First-principles data

RPBE//rev-vdW-DF2 run on reaction Zr(N(CH3)2)* + H* → Zr* + HN(CH3)2* on Al-terminated D023-ZrAl3(110) (remark: this method puts whole depositions too far uphill) finished: ΔE of reaction with adsorbates at infinite separation = 0.72 eV
rev-vdW-DF2 run on bare monoclinic HfO2(-111), band of the antisymmetric N-C stretch of CH3 bonded to N (mixed with the rock of CH3 bonded to N; one mode per cell) at the reacting site after the step SiMe3(NMe2) → SiMe3* + NMe2*, 1.3 nm² cell (remark: not checked against measurements; the product may have lower forms) finished: infrared intensity per cell for polarization perpendicular to the surface = 1.0 km/mol
HSE06//r2SCAN+rVV10 run on rearranged configuration of a-Si3N4 with surface NH2 and NH after HCl adsorption at 1.7 molecules/nm², removal of one surface atom as NH3(g), 1.16 nm² cell (remark: not checked against measurements; a rebuilt layer, which a real surface needn't reach; an upper bound; one patch of a glass that a learned potential made; the starting surface has a lower form) finished: energy cost of removal at the easiest site found, with any ligands abstracted from the surface = 1.36 eV
r2SCAN+rVV10 run on a single Ni adatom at a B step (with a triangular microfacet) of Mg(0001) (remark: this method missed its lab check on metal adatoms; the adatom is metastable, as it's lower once it enters or rearranges the surface) finished: step-foot adsorption energy, E_ads = E(slab+atom) − E(slab) − E(atom) = -3.744 eV
LAK on r2SCAN geometries run on amorphous indium-zinc oxide (5:1 In:Zn), O atom (bonded to 4 In; 3.04 Å from the defect) at an O vacancy (charge 0; the missing O was bonded to 3 In; nearest metals In at 1.8 Å, In at 1.9 Å, In at 2.2 Å, Zn at 3.4 Å and Zn at 3.5 Å) (remark: such values missed their lab check; a learned potential made the glass; it may ionize in a larger cell; includes a lasting rearrangement of the glass) finished: ¹⁷O C_Q = -1.85 MHz
r2SCAN+rVV10 run on Hf0.5Zr0.5O2 in the centrosymmetric, antipolar orthorhombic Pbca structure, clamped to the polar phase's (011) plane at 0% biaxial strain, in its own lowest orientation, one quasi-random Hf16Zr16O64 cell finished: average Bader charge of Hf = 2.73 e, average Bader charge of Zr = 2.69 e, average Bader charge of O = -1.36 e
HSE06 on r2SCAN geometries run on amorphous InGaZnO4 quenched at 3 K/ps, O atom (bonded to 2 In and 1 Ga; to 2 In and 2 Ga without the defect; 3.17 Å from the defect) at an O vacancy holding one H (charge -1; as H on metal; the missing O was bonded to 1 In, 1 Ga and 2 Zn; nearest metals Zn at 1.3 Å, Ga at 1.9 Å, Zn at 1.9 Å, In at 2.6 Å and Ga at 3.2 Å) (remark: such values missed their lab check; a learned potential made the glass; it may ionize in a larger cell; metals trap two of the electrons, and in HSE06 such forms are almost never as stable as charge +1) finished: ¹⁷O C_Q = -4.03 MHz
PBEsol on HSE06 geometries run on HfSiO4 in I41/amd, P on Si's site next to Ti on Hf's site, charge 0, spin 1/2, about C2v symmetry, nucleus: O with 1 Si at 1.63 Å, 1 Ti at 2.09 Å and 1 Hf at 2.21 Å, 2.09 Å from the atom with the most spin, mean of 2 alike finished: Fermi contact hyperfine coupling a_iso of ¹⁷O = 6.59 MHz, electron–nuclear dipolar coupling constant T for ¹⁷O (A∥ = A_iso + 2T) = -1.29 MHz, integrated spin magnetization in the atom's Voronoi volume = 0.016 electrons
HSE06-D3//r2SCAN+rVV10 run on CO2 on GaN(0001), top Ga atoms three-quarters OH-terminated and one-quarter H2O-terminated, coverage 0.95 per nm², reacted: CHO3 (with OH from the surface, on Ga) (remark: not checked against measurements; the slab has an unscreened polarization field; the surface is metastable, as it has a lower form; other products may be lower) finished: adsorption energy of the reacted state relative to the gas-phase molecule (negative if exothermic) = -0.62 eV
r2SCAN+rVV10 run on Ru(0001), with a quarter layer of O in hcp hollows (2×2), band of the bend of CH bonded to two C and Pt (the 2nd highest in wavenumber of 7 such; one mode per cell) at the reacting site after the step Pt(MeCp)Me3 → Pt(MeCp)Me2* + Me*, 1.0 nm² cell (remark: the product may have lower forms) finished: contribution of the assigned motion to the band = 78 %
optB86b-vdW on r2SCAN geometries run on Mo3Al in Pm-3n, Pd on Al's site (remark: not checked against measurements) finished: defect formation energy of dissolved Pd, chemical potentials fixed by bulk Pd and bulk Al = 1.25 eV
DFT (r2SCAN) run on amorphous In-Ga-Zn oxide (In:Ga:Zn = 3:2:1), O atom (bonded to 2 In, 1 Ga and 1 Zn; 3.66 Å from the defect) at an O vacancy with two H 2.1 and 4.1 Å away (charge +2; as one H on metal and a hydroxyl; the missing O was bonded to 1 In and 2 Ga; the metals nearest to the vacant site are Ga at 2.4 Å, In at 2.5 Å, Ga at 2.6 Å, In at 3.2 Å and In at 3.3 Å) (remark: not checked against measurements; a learned potential made the glass; without the cell's charged background, about 0.2 eV higher per unit of positive charge; with the core hole its sign may differ) finished: initial-state O 1s core-level shift (CLS) from the mean O binding energy in the defect-free film = 0.82 eV, initial-state chemical shift of the O 1s XPS binding energy from the same atom's defect-free value = 0.28 eV
ωB97M-V/SMD//B3LYP-D4 run on wet-etch step in which HF in water breaks the Si-O bond of the SiO2 cluster model Si(OH)3-OSi(OH)3, 4 further explicit waters, etchant at 1 mol/L, associative path (remark: this method missed its lab check) finished: free energy of the product complex with respect to the isolated reactants at 25 °C = 4.2 kJ/mol
HSE06 ΔSCF run on a-Al2O3 on a-InGa3Zn2O8, O atom (bonded to 1 Al at 1.84 Å and 2 Ga at 1.84 to 1.94 Å; 0.5 Å into the amorphous Al2O3 from the interface) in a stack (remark: atoms' shifts narrowly missed their lab check; one small model of the interface) finished: O 1s chemical shift from the average binding energy in the bulk-like region of the amorphous Al2O3 = 0.09 eV
r2SCAN+rVV10 run on single Ar atom on free-standing 1H-MoSe2 (monolayer), O_Se substitutional defect on the upper face, at the transition state for passing through (remark: bonds of the sheet break open; new bonds form within the sheet) finished: substrate deformation energy = 6.40 eV, total spin moment Ms = 2 μ_B
DFT (r2SCAN) run on indium arsenide in F-43m, #216, in shear on (111) along [11-2], other stresses relaxed finished: ε⊥ (normal to the slip plane) at shear strain γ = 21% = -0.3 %, ε⊥ (normal to the slip plane) at shear strain γ = 24.5% = -0.5 %, ε⊥ (normal to the slip plane) at shear strain γ = 28% = -0.8 %, ε⊥ (normal to the slip plane) at shear strain γ = 31.5% = -1.1 %, ε⊥ (normal to the slip plane) at shear strain γ = 35% = -1.5 %, ε⊥ (normal to the slip plane) at shear strain γ = 38.5% = -2.0 %
DFT (r2SCAN) run on zinc-blende GaAs in F-43m, Mg on Ga's site next to a vacancy of As, in its lowest form at each charge (remark: the spin is unsure) finished: relaxation volume of the defect with charge -2, electron chemical potential at the VBM = -19.9 Å3, relaxation volume ΔV_rel of the -2 charge state, Fermi energy at the conduction band edge = -55.3 Å3, minimum dE_f/dε over defect orientations for biaxial tensile strain in the (001) plane, q = -2, EF at the VBM = 38 meV/%, largest (most positive) strain derivative of the formation energy among defect orientations, (001) biaxial tension, charge state -2, Fermi level at the valence band maximum = 232 meV/%, strain derivative of the defect formation energy for uniaxial stress along [110] (tensile strain positive), charge state -2, EF at the VBM, minimum over defect orientations = -13 meV/%, strain coefficient of the formation energy (tension positive) for uniaxial loading along [110] with free lateral relaxation, most positive over orientations, charge -2, Fermi level at EV = 136 meV/%
HSE06 on r2SCAN geometries run on diamond (Fd-3m structure) in which tin substitutes for 3.12% of the carbon atoms (5.5×10²¹ impurities per cubic centimeter), periodic array of neutral dopants, at the undoped r2SCAN lattice, no spin-orbit coupling (remark: not checked against measurements) finished: mean energy of the Sn p level in the valence band relative to the VBM = -1.17 eV, bottom of the Sn p level in the valence band (above the valence band edge) = -1.31 eV, tin p band top in the valence band above the valence band edge = -1.07 eV, Sn p level filling (valence band) = 100 %, share on Sn of the Sn p level in the valence band = 28 %
RPBE on rescaled r2SCAN geometries run on TaSi2 in P6222, free-standing 0.87 nm thick (0001) film, 4 atomic layers, 300 K, current along [11-20] (remark: not checked against measurements) finished: G_ball/W = 6.53 G₀/nm, ballistic conductance per unit cross-sectional area = 0.573 ×10¹⁵ S/m², ballistic conductance per area normalized to the bulk value = 1.55, conductivity ratio σ/σ_bulk assuming equal, constant relaxation times = 1.29
B2GP-PLYP-D3(BJ)//ωB97X-D3(BJ) run on gas-phase dissociative ionization e⁻ + TaCl4(Me-amd) → TaCl3(Me-amd) + Cl⁺ + 2 e⁻, Me-amd: N,N'-dimethylacetamidinato (remark: not checked against measurements) finished: 0 K thermochemical limit for the reaction = 16.89 eV
ωB97M-V/SMD//B3LYP-D4 run on second intermediate in the aqueous cleavage of the Si-O bond of SiF3-OTi(OH)3 (a cluster model of a silicate of Ti) by water, 3 further explicit waters, in pure water, associative path; at this point: adduct finished: Si(central)–O(leaving) Wiberg index = 0.52, IAO charge on the central Si atom = 2.01 e, partial charge on the leaving oxygen from intrinsic atomic orbital analysis = -0.84 e
HSE06 on r2SCAN geometries run on amorphous In-Ga oxide (In:Ga = 2:1), O atom (bonded to 2 In and 1 Ga; 2.72 Å from the defect) at an O vacancy holding one H (charge +1; as H on metal; the missing O was bonded to 2 In and 2 Ga; nearest metals In at 1.9 Å, Ga at 2.0 Å, In at 2.1 Å, Ga at 2.9 Å and Ga at 3.6 Å) (remark: such values missed their lab check; a learned potential made the glass; includes a lasting rearrangement of the glass) finished: ¹⁷O C_Q = 5.15 MHz
DFT (r2SCAN) run on C on O's site with added H near the interface of amorphous HfO2 on amorphous InGaZnO4, 1.0 Å into the amorphous InGaZnO4 from interface 2 (remark: one site in one model; the passivant doesn't stay bonded at the defect; this method missed its lab check) finished: r(O-H) at charge +7 = 0.975 Å, harmonic O–H stretching wavenumber in charge state +7 = 3559 cm-1, anharmonic O-H stretch wavenumber, charge state +7 = 3334 cm-1, harmonic ω(O-D) at charge state +7 = 2591 cm-1, anharmonic stretch wavenumber of the O-D bond, charge +7 = 2472 cm-1
r2SCAN+rVV10 with HSE06 band edges run on ordered AlSb0.75As0.25 in P-43m, #215, Al-site Ba, an ordered alloy, with the pure elements as reservoirs (remark: not converged with the cell's size; not checked against measurements) finished: energy of defect formation with the Fermi level at the gap centre = 0.78 eV, defect charge state q (EF at midgap) = -1 e
HSE06 on r2SCAN geometries run on gallium antimonide in F-43m, #216, substitutional Mg on the Ga site at the Sb-core 30° Shockley partial, Burgers vector 1/6⟨112⟩, line along ⟨110⟩, glide plane (111), core structure: glide set, with its core atoms paired along the line, one defect per 17.3 Å of line (remark: not checked against measurements; an electronic state is unsure) finished: stable q (core site, EF − EV = Eg/2) = -1 e, ground-state charge of the defect in bulk material away from the dislocation, EF at the middle of the band gap = -1 e
r2SCAN+rVV10 on rescaled rev-vdW-DF2 geometries run on In substituting for one Al atom in the top layer of Al/Ru-terminated RuAl(110) (remark: the same calculation in rev-vdW-DF2 missed its lab check on pure metals; the slab may have a lower magnetic state) finished: energy change on replacing one aluminum atom with indium drawn from gaseous InH3 less 3/2 H2, the removed atom going to solid aluminum = -1.37 eV, E_seg (vs. equivalent site 4.2 Å deep, negative when this site is preferred) = -1.41 eV
DFT (PBEsol) run on clean Mo(110) surface, band of the torsion of CH3 bonded to three Mo (one mode per cell) at the reacting site after the step Pt(MeCp)Me3 → Pt(MeCp)Me2* + Me*, 1.1 nm² cell (remark: such values missed their lab check in r2SCAN+rVV10; other bonds also changed, which the equation doesn't show; the product may have lower forms) finished: band position (harmonic approximation) = 429 cm-1
DFT (r2SCAN) run on amorphous indium-gallium oxide (1:5 In:Ga), Ga atom (bonded to 4 O; to 5 O without the defect; 3.94 Å from the defect) at an O vacancy (charge 0; the missing O was bonded to 1 In and 2 Ga; nearest metals In at 1.4 Å, Ga at 1.5 Å, Ga at 2.5 Å, In at 3.4 Å and Ga at 3.6 Å) (remark: such values missed their lab check; a learned potential made the glass) finished: ⁷¹Ga quadrupolar coupling constant C_Q = -12.7 MHz, quadrupole asymmetry parameter η = 0.55
hybrid DFT (HSE06) run on •N≡Ga3 dangling bond with an added F, near the interface of HfO2 on GaN(0001), 1.2 Å into the GaN from interface 2, the N face, (000-1), of GaN against HfO2 (remark: one site in one model; the site was built around H, so may be tight; a lower structure may be missing; the passivant doesn't stay bonded at the defect; the defect moves or rebonds away from this site; its depth differs with its charge; not checked against measurements) finished: reaction energy ΔE of passivation by atom exchange with F2 molecules, for a Fermi level in the middle of the GaN band gap (ΔE < 0 if exothermic) = -2.15 eV, reaction energy of passivation by HF with 1/2 H2 released (negative if exothermic), EF at mid-gap of GaN = 0.75 eV
hybrid DFT (HSE06) run on a Si dangling bond (backed by two Si and one O) near the interface of HfSiO4 on Si(001), 0.7 Å into the Si from interface 1, the upper (001) face of Si against HfSiO4, total charge -1, reaction: Si-H + H in a bond of the channel → bare Si + H2 (remark: one path at one site in one model; the bonds that change differ from those named; this method missed its lab check) finished: energy of the transition state relative to the neutral dangling bond alone, H2 in the gas and an electron at the conduction edge of Si = 0.50 eV, energy of the final state relative to the neutral dangling bond alone, H2 in the gas and an electron at the conduction edge of Si = 0.30 eV
DFT (r2SCAN) run on tantalum in P42/mnm, #136, Fe diffusing interstitially finished: QTAIM (Bader) net atomic charge of Fe at the saddle point = -1.28 e, magnetic moment of Fe at the transition state = 0.29 μ_B, saddle-point relaxation volume = 14.9 Å3, shortest Fe–Ta separation in the transition-state geometry = 2.22 Å
DFT (r2SCAN) run on amorphous indium-zinc oxide (2:1 In:Zn), O atom (bonded to 3 In and 1 Zn; 3.03 Å from the defect) at interstitial H (charge +1; as a hydroxyl; nearest metals In at 2.7 Å, In at 2.8 Å, Zn at 2.8 Å, In at 2.9 Å and In at 3.1 Å) (remark: not checked against measurements; a learned potential made the glass; without the cell's charged background, about 0.2 eV higher per unit of positive charge; with the core hole its sign may differ) finished: initial-state O 1s core-level shift (CLS) from the mean O binding energy in the defect-free film = -0.14 eV, initial-state chemical shift of the O 1s XPS binding energy from the same atom's defect-free value = 0.05 eV